DFT results

MgB4O7 in Cmcm, (100) surface, ending in O over B, from the bulk band edges
functional: r2SCAN
ionization energy: 10.20 eV

beta-CaP$_2$O$_6$(011) slab, outermost layer O, subsurface O (out of CaO), Ca, Ca (out of CaO), PO$_3$, 2 O, P and 3 O, from the bulk band edges
functional: HSE06
ionization energy: 8.82 eV